Computed values

Compound & Space group & Functional & Result \\
\hline
NaBeSb & P-6m2, No. 187 & GGA-PBEsol & bulk modulus B0 37 GPa \\
Na2SnMg2Te4 & C2/m & GGA-PBEsol & calculated minimum direct band gap 1.050 eV \\